Simulation summary

r2SCAN + transition-state theory run on hydrogen interstitial defect in a-Ga-Zn-O, Ga/Zn = 1/5, S7 (150-atom structural model) (remark: a learned potential made the glass; not checked against measurements) finished: ratio of proton to deuteron diffusivity at 100 °C = 2.1, ratio of proton to deuteron diffusivity at 200 °C = 1.8, ratio of proton to deuteron diffusivity at 300 °C = 1.6, ratio of proton to deuteron diffusivity at 400 °C = 1.5
r2SCAN + transition-state theory run on interstitial H in amorphous In-Ga-Zn oxide (In:Ga:Zn = 1:4:1), 174-atom sample no. 6 (remark: a learned potential made the glass; not checked against measurements) finished: ratio of proton to deuteron diffusivity at 100 °C = 1.6, ratio of proton to deuteron diffusivity at 200 °C = 1.5, ratio of proton to deuteron diffusivity at 300 °C = 1.5, ratio of proton to deuteron diffusivity at 400 °C = 1.5
r2SCAN + transition-state theory run on interstitial H in amorphous InGaZnO4, 168-atom sample no. 7 (remark: a learned potential made the glass; not checked against measurements) finished: ratio of proton to deuteron diffusivity at 100 °C = 2.3, ratio of proton to deuteron diffusivity at 200 °C = 2.0, ratio of proton to deuteron diffusivity at 300 °C = 1.8, ratio of proton to deuteron diffusivity at 400 °C = 1.7
r2SCAN + transition-state theory run on interstitial H in amorphous Ga-Zn oxide (Ga:Zn = 2:1), 168-atom sample no. 8 (remark: a learned potential made the glass; not checked against measurements) finished: ratio of proton to deuteron diffusivity at 100 °C = 2.7, ratio of proton to deuteron diffusivity at 200 °C = 1.9, ratio of proton to deuteron diffusivity at 300 °C = 1.6, ratio of proton to deuteron diffusivity at 400 °C = 1.5
r2SCAN + transition-state theory run on H_i defect in amorphous In-Ga-Zn oxide, cation ratio In:Ga:Zn = 3:1:1, S8 (168-atom structural model) (remark: a learned potential made the glass; not checked against measurements) finished: ratio of proton to deuteron diffusivity at 100 °C = 3.2, ratio of proton to deuteron diffusivity at 200 °C = 2.3, ratio of proton to deuteron diffusivity at 300 °C = 2.0, ratio of proton to deuteron diffusivity at 400 °C = 1.8
r2SCAN + transition-state theory run on hydrogen interstitial defect in a-In-Zn-O, In/Zn = 1/3, S5 (153-atom structural model) (remark: a learned potential made the glass; not checked against measurements) finished: ratio of proton to deuteron diffusivity at 100 °C = 1.7, ratio of proton to deuteron diffusivity at 200 °C = 1.5, ratio of proton to deuteron diffusivity at 300 °C = 1.4, ratio of proton to deuteron diffusivity at 400 °C = 1.4
r2SCAN + transition-state theory run on interstitial H in amorphous In-Ga oxide (In:Ga = 3:1), 180-atom sample no. 6 (remark: a learned potential made the glass; not checked against measurements) finished: ratio of proton to deuteron diffusivity at 100 °C = 1.6, ratio of proton to deuteron diffusivity at 200 °C = 1.5, ratio of proton to deuteron diffusivity at 300 °C = 1.4, ratio of proton to deuteron diffusivity at 400 °C = 1.4
r2SCAN + transition-state theory run on H_i defect in amorphous In-Ga-Zn oxide, cation ratio In:Ga:Zn = 2:1:2, S1 (161-atom structural model) (remark: a learned potential made the glass; not checked against measurements) finished: ratio of proton to deuteron diffusivity at 100 °C = 3.5, ratio of proton to deuteron diffusivity at 200 °C = 2.5, ratio of proton to deuteron diffusivity at 300 °C = 2.0, ratio of proton to deuteron diffusivity at 400 °C = 1.8
r2SCAN + transition-state theory run on H_i defect in amorphous In-Ga-Zn oxide, cation ratio In:Ga:Zn = 1:1:4, S3 (156-atom structural model) (remark: a learned potential made the glass; not checked against measurements) finished: ratio of proton to deuteron diffusivity at 100 °C = 2.9, ratio of proton to deuteron diffusivity at 200 °C = 2.2, ratio of proton to deuteron diffusivity at 300 °C = 1.9, ratio of proton to deuteron diffusivity at 400 °C = 1.7
r2SCAN + transition-state theory run on H_i defect in amorphous In-Ga-Zn oxide, cation ratio In:Ga:Zn = 1:1:2, S6 (162-atom structural model) (remark: a learned potential made the glass; not checked against measurements) finished: ratio of proton to deuteron diffusivity at 100 °C = 2.4, ratio of proton to deuteron diffusivity at 200 °C = 2.0, ratio of proton to deuteron diffusivity at 300 °C = 1.8, ratio of proton to deuteron diffusivity at 400 °C = 1.6
r2SCAN + transition-state theory run on H at an interstitial site in a-In2O3, S4 (180-atom structural model) (remark: a learned potential made the glass; not checked against measurements) finished: ratio of proton to deuteron diffusivity at 100 °C = 2.8, ratio of proton to deuteron diffusivity at 200 °C = 2.1, ratio of proton to deuteron diffusivity at 300 °C = 1.8, ratio of proton to deuteron diffusivity at 400 °C = 1.6
r2SCAN + transition-state theory run on H_i defect in amorphous In-Ga-Zn oxide, cation ratio In:Ga:Zn = 2:2:1, S4 (168-atom structural model) (remark: a learned potential made the glass; not checked against measurements) finished: ratio of proton to deuteron diffusivity at 100 °C = 1.9, ratio of proton to deuteron diffusivity at 200 °C = 1.7, ratio of proton to deuteron diffusivity at 300 °C = 1.6, ratio of proton to deuteron diffusivity at 400 °C = 1.6
r2SCAN + transition-state theory run on H_i defect in amorphous In-Ga-Zn oxide, cation ratio In:Ga:Zn = 5:1:6, S7 (162-atom structural model) (remark: a learned potential made the glass; not checked against measurements) finished: ratio of proton to deuteron diffusivity at 100 °C = 1.5, ratio of proton to deuteron diffusivity at 200 °C = 1.5, ratio of proton to deuteron diffusivity at 300 °C = 1.4, ratio of proton to deuteron diffusivity at 400 °C = 1.4